Calculated properties

crystal; symmetry; method; DFT band gap change on transformation to the chalcopyrite structure [eV]; relative volume change on going to the chalcopyrite phase [%]
CaMgS2; R-3m; the relaxation of a second structure type (r²SCAN); 0.88; 30.7